First-principles data

LAK on r2SCAN geometries run on amorphous InGaZnO4 (a-InGaZnO4), O atom (bonded to 1 Ga and 2 Zn; 3.44 Å from the defect) at an O vacancy (charge 0; the missing O was bonded to 1 Ga and 2 Zn; nearest metals Zn at 1.8 Å, Zn at 2.4 Å, Ga at 3.5 Å, Zn at 3.6 Å and Zn at 3.6 Å) (remark: such values missed their lab check; a learned potential made the glass; it may ionize in a larger cell; includes a lasting rearrangement of the glass) finished: nuclear quadrupole coupling constant C_Q of ¹⁷O = 2.68 MHz